DFT results

Y2Ir2In (Immm, no. 71) by DFT (r2SCAN) -> nearest-neighbour spacing d(Ir–Ir) 2.56 Å, Ir–In nearest-neighbor distance 2.75 Å, Y–Ir nearest-neighbor distance 2.97 Å
SrMo2Si2C (P4/mmm) by DFT (r2SCAN) -> Mo–C nearest-neighbor distance 2.11 Å, nearest-neighbour spacing d(Si–Si) 2.53 Å, Sr–C nearest-neighbor distance 2.80 Å